Calculated properties

CaH$_{2}$ (Fm$\bar{3}$m), input cell of Pbcn symmetry; SevenNet-0 (machine-learned potential); energy relative to the rutile structure -133.3 meV/atom